Simulation summary

| crystal | symmetry | case | functional | remark | computed band gap [eV] |
|---|---|---|---|---|---|
| BaMgW2O8 | I-4m2 | - | DSH | - | 7.45 |
| PbCdBr2I2 | C2/m | [010]–[001] shear strain: +2.25% | HSE06+D3 | - | 3.38 |
| Al5P3Sb2 | R3m | - | DFT (PBEsol) | doubtful: the gap is so narrow that the bands may be crossed or inverted | 0.09 |
| SrAlGaS2Se2 | Ama2 | - | r²SCAN+D4 | - | 3.21 |
| ZnHfN2 | P3m1 | 20 GPa | GW (G0W0 from r²SCAN) | - | 3.32 |
| TiNbRu3Al | Amm2 | - | BEEF-vdW | - | 0.00 |
| O1-nickel dioxide | - | [11-20]–[0001] shear strain: +3% | RS-DDH | - | 2.39 |
| Lu2Ni2Al | Immm | - | HSE06 hybrid DFT | - | 0.00 |
| AuGaTe2 | P1 | - | DFT (PBEsol) | - | 0.00 |
| TaHf2S2Se4 | P3m1 | - | r²SCAN+rVV10 | - | 0.00 |
| Ni2BiPTe2 | Pm | - | revTPSS | - | 0.00 |
| SnPtS2Te2 | P2/m | - | HSE06+D3(BJ) | - | 0.19 |